Relaxed structures from a DFT study of these cases:
- Mg on Ga's site with added H near the interface of Al2O3 on GaN(0001)
- Mg on Ga's site near the interface of Al2O3 on GaN(0001)

They can include metastable forms and reference structures, such as a clean host or a free molecule. Learned potentials proposed many of the starting structures, and made any amorphous part.

A periodic cell (Al52Ga74H5MgN75O79), relaxed in r2SCAN:
286
Lattice="11.4785 0 0 -0.4415 11.47 0 -0.3313 -0.3754 23.6772" pbc="T T T"
N 7.861 5.506 0.032
N 0.795 10.101 0.031
N 8.74 2.467 0.104
N 2.524 4.015 0.088
N 10.955 4.796 0.124
N 6.964 8.565 0.146
N 6.54 0.184 0.229
N 0.337 1.699 0.189
N 4.751 6.274 0.157
N 1.686 7.072 0.246
N 3.907 9.377 0.188
N 10.048 7.843 0.279
N 9.156 10.899 0.278
Ga 5.161 1.496 0.678
Ga 2.159 2.203 0.709
Ga 7.355 3.748 0.675
Ga 2.546 10.637 0.748
Ga 8.3 0.742 0.849
Ga 10.473 3.018 0.769
Ga 4.315 4.479 0.752
Ga 1.225 5.255 0.806
Ga 9.576 6.016 0.8
Ga 6.555 6.761 0.771
Ga 3.485 7.582 0.815
Ga 0.344 8.369 0.828
Ga 5.672 9.84 0.828
Ga 10.967 11.349 0.797
Ga 8.687 9.093 0.881
N 5.185 1.456 2.665
N 2.111 2.215 2.674
N 10.499 2.985 2.718
N 7.395 3.742 2.674
N 4.307 4.504 2.713
N 1.227 5.278 2.743
N 9.609 6.029 2.747
N 6.529 6.8 2.729
N 2.54 10.635 2.709
N 10.952 11.388 2.736
N 8.286 0.706 2.774
N 3.437 7.575 2.751
N 0.353 8.344 2.76
N 8.722 9.103 2.801
N 5.649 9.869 2.761
Ga 3.432 0.95 3.345
Ga 5.639 3.229 3.337
Ga 6.507 0.199 3.37
Ga 0.351 1.712 3.359
Ga 8.724 2.497 3.373
Ga 2.548 3.991 3.363
Ga 10.939 4.763 3.384
Ga 7.839 5.512 3.362
Ga 4.761 6.287 3.362
Ga 1.671 7.059 3.394
Ga 10.058 7.817 3.389
Ga 6.955 8.582 3.407
Ga 3.87 9.369 3.373
Ga 0.794 10.125 3.401
Ga 9.176 10.897 3.397
N 6.513 0.195 5.319
N 3.423 0.953 5.302
N 0.344 1.709 5.314
N 8.734 2.481 5.33
N 5.639 3.237 5.298
N 2.539 3.998 5.321
N 10.938 4.763 5.333
N 7.844 5.529 5.312
N 4.755 6.303 5.315
N 1.66 7.057 5.337
N 10.058 7.821 5.334
N 6.961 8.602 5.347
N 3.866 9.369 5.322
N 0.78 10.12 5.34
N 9.175 10.896 5.34
Ga 4.312 4.513 5.933
Ga 11.383 -0.07 5.984
Ga 8.281 0.692 5.971
Ga 5.184 1.46 5.955
Ga 2.101 2.215 5.975
Ga 10.504 2.979 5.977
Ga 7.402 3.751 5.958
Ga 1.219 5.276 5.985
Ga 9.609 6.038 5.966
Ga 6.528 6.81 5.953
Ga 3.425 7.581 5.955
Ga 0.338 8.335 5.994
Ga 8.742 9.104 5.976
Ga 5.631 9.885 5.968
Ga 2.542 10.644 5.97
N -0.092 -0.077 7.928
N 8.275 0.681 7.929
N 5.173 1.466 7.905
N 2.093 2.216 7.937
N 10.509 2.97 7.935
N 7.404 3.751 7.91
N 4.312 4.526 7.883
N 1.209 5.273 7.948
N 9.603 6.029 7.909
N 6.539 6.83 7.898
N 3.418 7.589 7.903
N 0.336 8.331 7.936
N 8.755 9.107 7.917
N 5.628 9.903 7.92
N 2.537 10.65 7.912
Ga 8.734 2.464 8.539
Ga 5.629 3.243 8.517
Ga 2.559 4.002 8.542
Ga 4.766 6.322 8.482
Ga 6.977 8.634 8.522
Ga 3.855 9.382 8.532
Ga 6.498 0.221 8.588
Ga 3.42 0.947 8.582
Ga 0.335 1.68 8.611
Ga 10.903 4.767 8.58
Ga 7.844 5.542 8.556
Ga 1.653 7.071 8.594
Ga 10.055 7.801 8.608
Ga 0.784 10.109 8.61
Ga 9.187 10.889 8.576
N 4.793 6.348 10.418
N 3.409 0.958 10.549
N 8.735 2.462 10.48
N 5.624 3.261 10.459
N 2.599 3.991 10.505
N 7.802 5.528 10.52
N 1.713 7.009 10.542
N 9.993 7.752 10.519
N 6.969 8.684 10.457
N 3.846 9.385 10.488
N 0.815 10.122 10.519
N 9.2 10.899 10.526
N 6.455 0.275 10.567
N 0.323 1.664 10.599
N 10.878 4.761 10.561
Ga 7.396 3.726 11.037
Ga 1.225 5.244 11.024
Ga 3.453 7.579 10.978
Ga 10.474 2.952 11.125
Ga 4.369 4.585 11.051
Ga 6.526 6.88 11.061
Ga 8.774 9.107 11.084
Ga 5.621 9.922 11.075
Ga 8.282 0.679 11.183
Ga 5.101 1.565 11.22
Ga 2.094 2.23 11.152
Ga 2.513 10.638 11.168
Ga 9.53 6.049 11.252
Ga -0.504 11.281 11.257
Mg 0.318 8.293 11.365
H 8.337 0.646 12.72
O 6.578 7.365 12.843
O 7.337 3.337 12.873
O 4.881 4.866 12.857
O 1.135 5.014 12.873
O 9.081 8.957 12.931
O 5.323 9.901 12.901
O 4.618 2.14 13.049
O 1.831 2.423 12.994
O 3.76 7.458 12.953
O 10.42 2.991 13.075
O 9.025 6.11 13.14
O -0.224 10.676 13.065
O 2.58 10.803 13.084
O 0.246 7.841 13.334
H 3.05 7.943 13.407
Al 5.684 3.42 13.71
Al 8.162 7.655 13.661
Al 0.554 3.537 13.784
Al 8.777 2.882 13.859
Al 5.373 8.317 13.87
Al 0.797 6.333 13.999
Al 4.162 10.792 13.954
Al 4.028 5.784 14.136
Al 10.594 9.188 14.069
Al 3.01 2.432 14.346
Al 1.134 11.187 14.265
O 8.649 1.337 14.764
O 2.401 6.241 14.826
O -0.32 5.19 14.86
Al 9.312 5.712 14.922
O 6.969 8.594 14.876
O 5.546 0.423 14.952
O 4.085 3.963 14.959
O 4.211 9.325 14.98
O 0.405 0.844 15.085
O 5.098 6.822 15.063
O 9.603 7.603 15.127
O 3.08 0.803 15.175
O 6.556 2.984 15.246
O 8.934 3.987 15.177
O 9.464 10.235 15.217
O 1.467 3.146 15.316
O 0.759 9.73 15.27
Al 10.155 0.496 15.356
Al 7.014 1.156 15.563
O 7.508 5.911 15.66
Al 7.987 9.616 15.948
Al 6.515 7.293 16.166
Al 7.445 4.197 16.306
Al 4.497 0.841 16.456
O 7.258 11.071 16.536
Al 0.685 1.983 16.568
Al 2.349 6.505 16.581
Al 4.349 4.043 16.738
Al -0.204 5.041 16.653
Al 4.045 9.134 16.692
O 10.378 1.396 16.839
O 2.538 8.227 16.891
Al 0.975 9.195 16.912
O 9.687 5.803 16.967
O 0.687 6.461 16.976
Al 9.627 7.595 17.041
O 7.966 8.257 17.106
O 6.143 1.407 17.174
O 3.846 2.418 17.198
O 5.928 4.556 17.399
O 5.311 8.033 17.357
O 10.77 8.914 17.431
O 3.963 10.757 17.429
O -0.017 3.518 17.48
O 3.228 5.259 17.456
O 8.505 3.786 17.774
Al 9.602 2.443 17.994
Al 7.161 0.356 18.054
O 1.563 1.396 18.068
O 1.565 9.895 18.497
O 8.509 1.183 18.726
Al 9.053 5.339 18.697
Al 3.284 2.326 18.888
O 9.705 7.225 18.994
Al 5.069 7.682 19.083
Al 10.274 9.315 19.117
Al 1.537 0.012 19.213
Al 5.887 4.645 19.234
O 5.906 10.798 19.232
O 2.127 3.678 19.322
O 8.683 10.128 19.348
Al 4.088 10.674 19.349
O -0.624 11.035 19.306
Al 0.311 3.474 19.382
O 10.718 4.96 19.416
Al 2.929 5.32 19.397
O 3.748 8.831 19.408
O 10.579 2.192 19.495
O 4.647 6.022 19.458
O 1.688 6.653 19.477
O 3.407 0.634 19.582
Al 9.861 0.506 19.673
O 4.783 3.276 19.65
O 7.541 5.207 19.709
Al 1.945 8.461 19.651
Al -0.187 6.669 19.797
O 6.504 8.102 19.936
Al 7.113 9.696 19.862
O 0.119 8.51 20.069
O 1.584 -0.251 21.136
O 6.728 2.098 21.329
O 0.54 3.634 21.306
O 3.042 5.129 21.308
O 3.976 10.639 21.315
O 9.316 0.638 21.403
O 5.805 4.772 21.512
O 10.78 6.317 21.538
O 2.042 8.676 21.467
O 3.408 2.295 21.573
Al 5.228 2.939 21.551
O 8.968 3.862 21.577
O 7.239 9.771 21.631
Al 3.169 0.476 21.687
Al 7.607 5.137 21.655
O 8.022 6.929 21.722
O 4.827 7.657 21.736
O 10.028 9.274 21.727
Al 0.478 9.613 21.763
Al 8.342 2.141 21.894
Al 2.233 3.642 21.883
Al 10.612 4.524 21.925
Al 6.633 8.08 21.89
Al 4.478 5.905 21.971
Al 3.666 9.023 22.015
Al 9.634 7.532 22.13
Al 8.764 10.488 22.139
H -0.013 1.304 22.845
H 6.243 -0.22 22.885
H 1.352 6.72 22.903
N 5.262 2.875 23.647
N 3.094 0.52 23.656

A periodic cell (Al52Ga74H5MgN75O79), relaxed in r2SCAN:
286
Lattice="11.4785 0 0 -0.4415 11.47 0 -0.3313 -0.3754 23.6772" pbc="T T T"
N 7.867 5.503 0.037
N 0.797 10.095 0.032
N 8.746 2.463 0.112
N 2.532 4.01 0.078
N 10.959 4.791 0.123
N 6.967 8.559 0.147
N 6.545 0.179 0.225
N 0.341 1.693 0.186
N 4.752 6.271 0.167
N 1.69 7.069 0.245
N 3.91 9.372 0.188
N 10.05 7.839 0.289
N 9.158 10.892 0.285
Ga 5.166 1.49 0.673
Ga 2.163 2.2 0.702
Ga 7.361 3.745 0.678
Ga 2.549 10.634 0.744
Ga 10.481 3.014 0.771
Ga 4.317 4.476 0.754
Ga 1.23 5.25 0.8
Ga 9.582 6.01 0.804
Ga 6.559 6.756 0.774
Ga 3.486 7.579 0.819
Ga 0.348 8.363 0.831
Ga 5.675 9.835 0.824
Ga 10.97 11.344 0.797
Ga 8.305 0.738 0.851
Ga 8.688 9.086 0.887
N 5.192 1.453 2.657
N 2.119 2.212 2.667
N 10.509 2.982 2.717
N 7.4 3.74 2.67
N 4.314 4.5 2.71
N 1.235 5.274 2.736
N 9.618 6.025 2.748
N 6.536 6.796 2.728
N 2.546 10.632 2.703
N 10.96 11.384 2.735
N 8.293 0.702 2.774
N 3.443 7.572 2.751
N 0.361 8.34 2.761
N 8.729 9.099 2.805
N 5.655 9.865 2.756
Ga 3.439 0.946 3.338
Ga 5.646 3.225 3.333
Ga 6.513 0.194 3.366
Ga 0.36 1.707 3.356
Ga 8.732 2.495 3.366
Ga 2.555 3.988 3.358
Ga 10.949 4.761 3.383
Ga 7.846 5.51 3.361
Ga 4.769 6.283 3.36
Ga 1.679 7.054 3.394
Ga 10.067 7.812 3.389
Ga 6.961 8.578 3.405
Ga 3.876 9.366 3.369
Ga 0.802 10.12 3.401
Ga 9.185 10.894 3.395
N 6.522 0.192 5.312
N 3.434 0.948 5.293
N 0.355 1.706 5.311
N 8.744 2.482 5.318
N 5.649 3.234 5.29
N 2.548 3.997 5.311
N 10.95 4.763 5.33
N 7.854 5.528 5.308
N 4.766 6.3 5.309
N 1.671 7.053 5.335
N 10.071 7.817 5.332
N 6.971 8.597 5.342
N 3.876 9.366 5.315
N 0.792 10.115 5.34
N 9.19 10.893 5.338
Ga 5.193 1.458 5.948
Ga 7.411 3.75 5.95
Ga 4.321 4.511 5.927
Ga -0.08 -0.073 5.983
Ga 8.293 0.694 5.953
Ga 2.116 2.215 5.963
Ga 10.513 2.98 5.966
Ga 1.232 5.273 5.987
Ga 9.618 6.035 5.964
Ga 6.537 6.806 5.952
Ga 3.437 7.578 5.953
Ga 0.352 8.328 5.994
Ga 8.753 9.098 5.965
Ga 5.641 9.879 5.96
Ga 2.556 10.639 5.965
N -0.069 -0.076 7.936
N 8.294 0.686 7.904
N 5.184 1.463 7.894
N 2.114 2.216 7.919
N 10.517 2.976 7.922
N 7.417 3.752 7.897
N 4.321 4.524 7.869
N 1.224 5.27 7.949
N 9.613 6.031 7.905
N 6.551 6.826 7.895
N 3.435 7.588 7.894
N 0.354 8.321 7.937
N 8.77 9.1 7.905
N 5.642 9.894 7.907
N 2.554 10.644 7.905
Ga 8.741 2.468 8.529
Ga 5.64 3.247 8.505
Ga 2.576 3.996 8.543
Ga 4.774 6.316 8.486
Ga 6.991 8.63 8.515
Ga 3.871 9.373 8.54
Ga 9.19 10.885 8.539
Ga 6.518 0.215 8.555
Ga 3.431 0.942 8.579
Ga 0.359 1.706 8.578
Ga 10.914 4.771 8.572
Ga 7.854 5.539 8.556
Ga 1.685 7.067 8.605
Ga 10.069 7.798 8.605
Ga 0.815 10.092 8.597
N 5.636 3.264 10.433
N 4.803 6.33 10.406
N 6.995 8.689 10.45
N 6.501 0.264 10.512
N 3.42 0.951 10.538
N 8.742 2.467 10.468
N 2.61 3.98 10.506
N 10.883 4.767 10.55
N 7.814 5.527 10.52
N 1.747 7.005 10.543
N 10.009 7.754 10.519
N 3.861 9.389 10.486
N 0.843 10.103 10.528
N 9.214 10.898 10.493
N 0.353 1.707 10.573
Ga -0.032 -0.14 11.038
Ga 1.24 5.244 11.003
Ga 6.524 6.883 11.041
Ga 5.638 9.93 11.05
Ga 10.471 2.967 11.117
Ga 7.393 3.727 11.051
Ga 4.382 4.574 11.057
Ga 3.485 7.583 11.073
Ga 8.799 9.108 11.088
Ga 8.296 0.686 11.159
Ga 5.156 1.537 11.169
Ga 2.136 2.232 11.191
Ga 9.535 6.051 11.247
Ga 2.544 10.64 11.19
Mg 0.343 8.26 11.357
H 8.4 0.635 12.698
O 1.088 5.016 12.844
O 6.569 7.387 12.816
O 7.312 3.352 12.88
O 4.763 4.767 12.916
O 3.874 7.501 12.889
O 5.355 9.99 12.877
O 4.794 1.922 12.957
O 1.823 2.437 13.043
O 9.113 8.961 12.954
O -0.254 10.859 13.012
O 10.385 2.979 13.07
O 2.546 10.844 13.122
O 9.023 6.143 13.15
O 0.22 7.844 13.335
H 10.998 -0.011 13.365
Al 8.116 7.671 13.627
Al 5.596 3.308 13.739
Al 0.489 3.577 13.782
Al 5.285 8.364 13.792
Al 8.728 2.884 13.879
Al 4.019 6.057 13.912
Al 4.188 10.871 13.916
Al 0.838 6.345 13.975
Al 10.55 9.007 14.221
Al 1.191 11.192 14.39
Al 2.827 2.424 14.525
O 8.627 1.325 14.783
O -0.311 5.204 14.843
O 2.434 6.16 14.779
Al 9.321 5.722 14.916
O 6.967 8.602 14.852
O 5.483 0.465 15.033
O 4.102 3.597 15.006
O 4.252 9.409 14.967
O 0.314 0.782 15.136
O 5.081 6.844 15.055
O 6.616 2.973 15.24
O 8.957 3.998 15.186
O 9.649 7.61 15.164
O 9.439 10.223 15.229
O 2.966 0.78 15.275
O 0.684 9.681 15.259
O 1.33 3.131 15.357
Al 10.055 0.48 15.494
Al 6.981 1.179 15.597
O 7.524 5.928 15.664
Al 7.944 9.614 15.953
Al 6.488 7.299 16.123
Al 7.449 4.21 16.295
Al 4.466 0.841 16.527
Al 2.411 6.486 16.517
Al 0.603 1.973 16.637
Al -0.176 5.054 16.642
O 7.277 11.097 16.561
Al 4.335 3.965 16.733
Al 4.06 9.15 16.656
O 2.567 8.219 16.832
O 10.315 1.421 16.918
O 0.734 6.486 16.903
Al 0.969 9.111 16.91
O 9.715 5.81 16.985
Al 9.603 7.593 17.077
O 7.95 8.259 17.101
O 6.133 1.421 17.22
O 3.812 2.375 17.312
O 5.313 8.045 17.345
O 5.914 4.525 17.378
O 3.223 5.216 17.428
O 10.758 8.9 17.45
O -0.023 3.545 17.519
O 3.955 10.743 17.459
O 8.485 3.811 17.787
Al 7.148 0.363 18.088
O 1.476 1.359 18.087
Al 9.543 2.466 18.074
O 1.551 9.855 18.486
Al 9.054 5.349 18.711
O 8.476 1.193 18.793
Al 3.351 2.339 19.02
O 9.69 7.222 19.015
Al 5.068 7.676 19.064
Al 10.266 9.308 19.139
Al 1.526 -0.015 19.207
Al 5.897 4.646 19.207
O 5.897 10.782 19.244
O 8.671 10.125 19.341
O -0.635 11.018 19.335
Al 0.313 3.465 19.396
O 2.141 3.667 19.352
Al 2.924 5.321 19.378
O 4.646 6.011 19.425
O 3.739 8.807 19.42
Al 4.081 10.647 19.36
O 10.557 2.201 19.535
O 10.706 4.957 19.454
O 1.671 6.64 19.461
O 3.392 0.608 19.592
Al 9.857 0.5 19.695
O 4.833 3.273 19.688
O 7.535 5.212 19.715
Al 1.939 8.444 19.66
Al -0.196 6.663 19.823
O 6.497 8.089 19.934
Al 7.108 9.682 19.864
O 0.114 8.497 20.084
O 1.584 -0.275 21.139
O 0.541 3.63 21.314
O 3.046 5.137 21.301
O 3.975 10.622 21.318
O 9.32 0.626 21.423
O 6.736 2.083 21.351
O 3.406 2.289 21.536
O 5.809 4.779 21.538
O 2.039 8.654 21.475
Al 5.253 2.946 21.578
O 8.964 3.86 21.581
O 10.783 6.319 21.56
O 7.238 9.759 21.632
Al 3.166 0.46 21.683
Al 7.605 5.136 21.664
O 8.023 6.925 21.725
O 4.828 7.647 21.74
O 10.021 9.267 21.729
Al 0.476 9.599 21.77
Al 8.351 2.135 21.905
Al 2.237 3.647 21.873
Al 10.609 4.52 21.923
Al 6.631 8.07 21.891
Al 4.478 5.9 21.985
Al 3.665 9.007 22.015
Al 9.63 7.529 22.144
Al 8.759 10.477 22.149
H -0.011 1.297 22.842
H 6.25 -0.223 22.881
H 1.357 6.721 22.902
N 3.098 0.518 23.648
N 5.264 2.872 23.647

A periodic cell (Al52Ga74H5MgN75O79), relaxed in r2SCAN:
286
Lattice="11.4785 0 0 -0.4415 11.47 0 -0.3313 -0.3754 23.6772" pbc="T T T"
N 7.868 5.505 0.036
N 0.796 10.096 0.036
N 8.744 2.464 0.108
N 2.529 4.012 0.08
N 10.959 4.792 0.128
N 6.968 8.56 0.148
N 6.544 0.18 0.228
N 0.34 1.695 0.189
N 4.753 6.271 0.167
N 1.688 7.068 0.247
N 3.911 9.373 0.189
N 10.051 7.839 0.285
N 9.159 10.895 0.282
Ga 5.165 1.492 0.675
Ga 2.161 2.201 0.705
Ga 7.36 3.746 0.677
Ga 2.549 10.635 0.745
Ga 10.478 3.014 0.773
Ga 4.316 4.475 0.753
Ga 1.229 5.25 0.806
Ga 9.581 6.012 0.807
Ga 6.56 6.757 0.774
Ga 3.485 7.58 0.818
Ga 0.347 8.364 0.833
Ga 5.675 9.835 0.827
Ga 10.969 11.345 0.8
Ga 8.304 0.739 0.851
Ga 8.689 9.088 0.886
N 5.187 1.451 2.66
N 2.113 2.21 2.67
N 10.503 2.98 2.72
N 7.398 3.736 2.672
N 4.308 4.496 2.711
N 1.229 5.271 2.743
N 6.532 6.793 2.73
N 2.542 10.63 2.704
N 10.955 11.382 2.738
N 8.29 0.7 2.775
N 9.614 6.023 2.752
N 3.438 7.568 2.751
N 0.355 8.337 2.764
N 8.725 9.096 2.805
N 5.652 9.862 2.76
Ga 3.433 0.945 3.341
Ga 5.642 3.223 3.335
Ga 6.509 0.193 3.366
Ga 0.355 1.706 3.36
Ga 8.728 2.492 3.372
Ga 2.549 3.984 3.363
Ga 10.944 4.756 3.391
Ga 7.842 5.505 3.363
Ga 4.763 6.279 3.359
Ga 1.674 7.051 3.397
Ga 10.062 7.81 3.395
Ga 6.958 8.574 3.407
Ga 3.87 9.363 3.368
Ga 0.797 10.118 3.402
Ga 9.18 10.89 3.398
N 6.515 0.188 5.311
N 3.423 0.944 5.296
N 0.345 1.701 5.313
N 8.739 2.475 5.326
N 5.643 3.231 5.293
N 2.538 3.988 5.318
N 10.941 4.753 5.34
N 7.848 5.519 5.312
N 4.755 6.293 5.308
N 1.661 7.047 5.338
N 10.062 7.811 5.34
N 6.964 8.59 5.346
N 3.864 9.359 5.313
N 0.783 10.109 5.34
N 9.181 10.884 5.342
Ga 5.184 1.453 5.946
Ga 4.311 4.503 5.929
Ga 6.526 6.794 5.947
Ga 11.39 -0.078 5.984
Ga 8.285 0.686 5.959
Ga 2.102 2.206 5.975
Ga 10.507 2.968 5.983
Ga 7.406 3.741 5.957
Ga 1.223 5.267 5.994
Ga 9.611 6.028 5.971
Ga 3.427 7.571 5.954
Ga 0.345 8.325 6
Ga 8.745 9.093 5.976
Ga 5.628 9.875 5.952
Ga 2.545 10.634 5.968
N -0.081 -0.085 7.928
N 8.284 0.675 7.912
N 5.173 1.457 7.89
N 2.091 2.203 7.934
N 10.511 2.955 7.945
N 7.411 3.74 7.908
N 4.307 4.512 7.872
N 9.604 6.02 7.917
N 6.534 6.807 7.889
N 3.422 7.576 7.895
N 0.344 8.319 7.944
N 8.754 9.091 7.926
N 5.621 9.889 7.895
N 2.537 10.637 7.905
N 1.212 5.263 7.955
Ga 6.503 0.206 8.549
Ga 8.733 2.452 8.546
Ga 5.628 3.237 8.507
Ga 2.561 3.983 8.546
Ga 4.757 6.303 8.49
Ga 6.954 8.613 8.488
Ga 3.851 9.365 8.534
Ga 3.42 0.934 8.576
Ga 0.344 1.669 8.627
Ga 10.906 4.753 8.582
Ga 7.841 5.531 8.56
Ga 1.672 7.061 8.612
Ga 10.071 7.785 8.604
Ga 0.792 10.1 8.616
Ga 9.196 10.889 8.55
N 5.626 3.255 10.436
N 4.784 6.316 10.412
N 6.934 8.662 10.425
N 6.479 0.252 10.502
N 3.414 0.945 10.53
N 8.732 2.439 10.495
N 2.594 3.965 10.508
N 7.801 5.521 10.528
N 10.002 7.749 10.54
N 3.841 9.376 10.476
N 0.822 10.112 10.527
N 9.211 10.88 10.508
N 0.33 1.647 10.628
N 10.871 4.749 10.561
N 1.726 7.001 10.552
Ga 8.736 9.081 10.921
Ga 7.383 3.714 11.047
Ga 1.23 5.235 11.007
Ga 5.6 9.928 11.048
Ga 10.472 2.939 11.137
Ga 4.364 4.56 11.062
Ga 6.499 6.862 11.064
Ga 3.467 7.575 11.073
Ga 8.273 0.652 11.16
Ga 5.14 1.53 11.169
Ga 2.117 2.208 11.186
Ga 9.528 6.035 11.245
Ga 2.525 10.632 11.174
Ga -0.494 11.256 11.267
Mg 0.348 8.29 11.383
H 8.319 0.467 12.7
O 1.109 5.006 12.85
O 6.558 7.388 12.838
O 7.317 3.357 12.875
O 4.775 4.777 12.915
O 3.866 7.505 12.891
O 8.919 9.052 12.91
O 5.341 10.005 12.879
O 4.788 1.929 12.962
O 1.84 2.424 13.038
O 10.394 2.998 13.086
O 9.045 6.191 13.143
O -0.247 10.616 13.098
O 2.556 10.851 13.082
H 8.573 9.91 13.21
O 0.205 7.822 13.342
Al 5.606 3.312 13.741
Al 8.075 7.618 13.72
Al 0.523 3.557 13.78
Al 5.258 8.39 13.796
Al 8.732 2.914 13.88
Al 4.029 6.063 13.916
Al 4.165 10.916 13.929
Al 0.856 6.337 13.973
Al 10.728 9.143 14.228
Al 1.143 11.164 14.282
Al 2.868 2.402 14.505
O 8.646 1.336 14.734
O 2.445 6.169 14.788
O -0.29 5.219 14.852
Al 9.371 5.75 14.915
O 6.964 8.641 14.866
O 5.54 0.468 15.022
O 4.129 3.602 14.998
O 4.233 9.433 14.968
O 0.4 0.8 15.123
O 5.077 6.872 15.064
O 9.635 7.668 15.123
O 3.047 0.752 15.221
O 6.65 2.989 15.233
O 8.967 4.037 15.172
O 9.422 10.245 15.171
O 0.739 9.683 15.297
Al 10.137 0.511 15.35
O 1.377 3.138 15.353
Al 7.022 1.189 15.595
O 7.533 5.978 15.611
Al 7.964 9.639 15.98
Al 6.483 7.327 16.134
Al 7.467 4.243 16.276
Al 4.497 0.846 16.504
Al 2.424 6.49 16.527
Al 0.635 1.967 16.614
Al -0.161 5.062 16.649
O 7.276 11.109 16.568
Al 4.352 3.97 16.725
Al 4.064 9.169 16.658
O 10.33 1.426 16.832
O 0.748 6.489 16.928
O 2.586 8.219 16.861
Al 0.996 9.122 16.939
O 9.722 5.835 16.952
Al 9.616 7.615 17.058
O 7.961 8.271 17.107
O 6.15 1.446 17.212
O 3.824 2.377 17.289
O 5.933 4.554 17.36
O 3.24 5.216 17.428
O 5.322 8.07 17.353
O 10.768 8.92 17.443
O -0.022 3.538 17.5
O 3.972 10.759 17.463
O 8.512 3.824 17.761
Al 9.582 2.467 18.015
Al 7.154 0.385 18.087
O 1.502 1.373 18.089
O 1.568 9.866 18.505
Al 9.064 5.356 18.697
O 8.503 1.207 18.76
Al 3.331 2.337 18.985
O 9.701 7.227 18.999
Al 5.073 7.69 19.071
Al 10.273 9.316 19.137
Al 1.534 -0.004 19.215
Al 5.902 4.655 19.197
O 2.14 3.675 19.342
O 8.678 10.133 19.343
O 5.907 10.807 19.253
O -0.627 11.027 19.328
Al 0.318 3.474 19.385
O 10.722 4.969 19.421
Al 2.938 5.322 19.379
O 4.657 6.022 19.423
O 3.75 8.822 19.435
Al 4.09 10.663 19.364
O 10.575 2.202 19.502
O 1.687 6.646 19.471
O 3.397 0.619 19.6
Al 9.864 0.514 19.683
O 4.821 3.288 19.668
O 7.545 5.213 19.703
Al 1.952 8.448 19.671
Al -0.186 6.668 19.813
O 6.504 8.104 19.936
Al 7.113 9.698 19.867
O 0.12 8.501 20.079
O 1.585 -0.266 21.144
O 6.736 2.095 21.338
O 0.541 3.638 21.307
O 3.054 5.137 21.3
O 3.98 10.633 21.326
O 9.323 0.636 21.412
O 3.411 2.298 21.545
O 5.813 4.783 21.531
O 10.781 6.316 21.549
O 2.042 8.662 21.482
Al 5.249 2.952 21.566
O 8.97 3.863 21.577
O 7.244 9.767 21.635
Al 3.17 0.469 21.685
Al 7.609 5.139 21.657
O 8.026 6.929 21.721
O 4.833 7.651 21.741
O 10.027 9.271 21.727
Al 0.48 9.607 21.774
Al 8.35 2.14 21.9
Al 2.238 3.651 21.873
Al 10.613 4.522 21.931
Al 6.636 8.077 21.89
Al 4.483 5.904 21.986
Al 3.671 9.014 22.016
Al 9.634 7.531 22.139
Al 8.766 10.486 22.145
H -0.013 1.298 22.845
H 6.248 -0.224 22.884
H 1.353 6.718 22.904
N 5.265 2.874 23.646
N 3.097 0.521 23.651
